Calculated properties

crystal; case; theory; remark; result
gas-phase dissociative ionization e⁻ + YCl3(NMe3) → YCl2(NMe3) + Cl⁺ + 2 e⁻; -; B2GP-PLYP-D3(BJ)//ωB97X-D3(BJ); not checked against measurements; thermodynamic threshold energy at 0 K 18.68 eV
α-cristobalite SiO2(101) surface with 4.9 single silanol groups per nm²; "N atom (in C8H21HfN2O; bonded to 2 C and Hf; one of 2 alike) of the adsorbed product of the step O-Hf(NEt2)3* + H2O → O-Hf(NEt2)2(OH)* + HNEt2 (earlier: Hf(NEt2)4 binds at O-H and loses NEt2 as HNEt2), surface concentration Γ = 0.61 nm⁻²"; HSE06 ΔSCF on r2SCAN+rVV10 geometries; "not checked against measurements; the product may have lower forms"; N 1s CLS referenced to N bonded to 2 C and Hf in free Hf(NEt2)4 molecule 0.01 eV
a single Ti adatom on Mg(0001); -; r2SCAN+rVV10; -; "shortest distance to an Mg atom at the transition state of the lowest-barrier hop 2.87 Å; adatom height at the transition state of the easiest hop, relative to the clean surface's outermost atom 2.06 Å; size of the adatom's Hirshfeld spin moment at the activated state of the easiest hop 2.66 μ_B"
gaseous GeCl3(OAc); name: (acetato)trichlorogermane; G0W0@ωB97X-D3(BJ)//ωB97X-D3(BJ); -; "binding energy of occupied level 13, counted from the highest, with levels of like energy grouped 16.8 eV; binding energy of occupied level 14, counted from the highest, with levels of like energy grouped 17.3 eV; binding energy of occupied level 15, counted from the highest, with levels of like energy grouped 17.8 eV"
HfO2(001) (monoclinic, hydroxylated, 7.6 bridging OH/nm²); "band of the antisymmetric Hf-O stretch of O bonded to three Hf (mixed with the symmetric Hf-O stretch of OH bonded to two Hf; the 3rd highest in wavenumber of 3 such; one mode per cell) at the reacting site after the step O-H* + HfCl4 → O-HfCl3* + HCl, cell area 1.1 nm²"; r2SCAN+rVV10; "such values missed their lab check in r2SCAN+rVV10; the product may have lower forms; less sure, as it couples to atoms that were held"; "harmonic normal-mode frequency 513 1/cm; ν̃_harm with H replaced by ²H 509 1/cm"
(001) surface of anatase TiO2, initially clean, following adsorption of 5.5 HCl nm⁻²; 1.28 nm² surface cell; HSE06//r2SCAN+rVV10; "a rebuilt layer, which a real surface needn't reach; the starting surface has a lower form"; vacuum level offset between the modified and unmodified surfaces (modified minus unmodified), referenced to the bulk-like region of the slab 0.89 eV
Si3N4 (amorphous, surface NH2: 4.3 nm⁻², surface NH: 4.3 nm⁻²); etch step (*N)2(*NH)Si(NH2) + HF(g) + H2O(g) → (*N)2(*NH)SiF + H2O(g) + NH3(g) (HF replacing NH2, with H2O as the proton's relay), Si site with initial Si-N bond lengths of 1.71, 1.71, 1.81 and 1.85 Å, cleavage of the 1.71 Å bond, 1.16 nm² surface cell; rev-vdW-DF2//r2SCAN+rVV10; "not checked against measurements; one patch of a glass that a learned potential made; one site of one small amorphous model; the surface is metastable, as it has a lower form"; pre-reaction coadsorption energy of the two molecules (negative values indicate binding) -1.68 eV
a 2-atom Nb cluster on bare TiN(111), ending in Ti; lowest form found, unreacted with the surface; PBEsol; "the same calculation in r2SCAN+rVV10 missed its lab check; includes a change of the slab's own moment; the program warned about an electronic state; the slab's magnetism may be an artefact"; "Eb/n relative to isolated adatoms (positive = attractive) 0.80 eV; detachment energy of one atom to an isolated adatom 1.59 eV; E/atom above the bulk metal 1.00 eV; binding energy per atom relative to free atoms (positive = bound) 6.71 eV"
B2H6 adsorbed on fluorinated bixbyite In2O3(111) with 3.4 bridging F per nm²; molecularly adsorbed at 0.56 per nm²; HSE06-D3//r2SCAN+rVV10; "not checked against measurements; at best metastable, as a reacted form is lower in r2SCAN+rVV10"; electronic adsorption energy ΔE_ads, exothermic negative -0.56 eV
V_O carrying 2 extra H atoms near the Al2O3/GaN(0001) heterointerface; 4.8 Å into amorphous Al2O3 from interface 1 (Ga face, (0001), of GaN); HISS; "one site in one model; one charge is only metastable; the passivant doesn't stay bonded at the defect; the same calculation in HSE06 missed its lab check"; thermodynamic charge transition level ε(+3/+2) referenced to the GaN valence band maximum -0.55 eV
the reaction Ru(dmpd)2* + H* → Ru(dmpd)* + Hdmpd* on Ru(0001) precovered with 10.1 H per nm²; 1.59 nm² cell, Hdmpd: 2,4-dimethyl-1,3-pentadiene, dmpd: 2,4-dimethylpentadienyl; RPBE//rev-vdW-DF2; "the barrier may be far too high, as the path may not begin at the reactant's lowest pose; the layer rearranges into a higher form than its reference, and a lower one may exist; the search may have missed a lower arrangement of the layer; the path may rise further; a lower path may have been missed; only an estimate, as no saddle converged"; activation barrier with respect to the separately adsorbed reactants 1.69 eV
interstitial B at the coincidence interface of tetragonal MoSi2(110) with N-terminated wurtzite AlN(000-1); solute coverage 1 atom per 0.71 nm², 4:9 coincidence cell, 0.1° rotation, AlN strained -2.8% and -3.1%; PBEsol; "the same calculation in r2SCAN missed its lab check; an idealized interface, with no sites tried inside the AlN; the fracture surfaces are metastable; the conductor would break within itself first"; free-surface minus interface segregation energy per solute atom (Rice-Wang, negative = embrittling), with the solute on the MoSi2 fracture surface -0.58 eV